Simulation summary

Li2ClF (space group No. 123) was studied in PBEsol (remark: doubtful: the cell and its end members may not have kept one structure), where its energy of mixing from LiCl and LiF in the Fm-3m structure equals 174.7 meV/atom.